Calculated properties

crystal  case  method  remark  aluminum 2p3/2 ionisation energy referred to the adsorbate-free surface's vacuum level after calibration against a single measured line [eV]
amorphous Al2O3 surface with F at an areal density of 7.2 atoms/nm²  surface Al atom (bonded to 2 F and 2 O, and to C of the adsorbate; 1.0 Å below the adsorbate-free surface's top heavy atom) beside intact adsorbed InMe3, coverage 0.90 per nm²  r²SCAN ΔSCF on r²SCAN+rVV10 geometries  its lab check passed, but had no case like this; one small patch, and a learned potential made the glass; the surface is metastable, as it has a lower form; its calibration, in a metal, may not carry over; at best metastable, as a reacted form is lower; a bond of the surface opens  81.03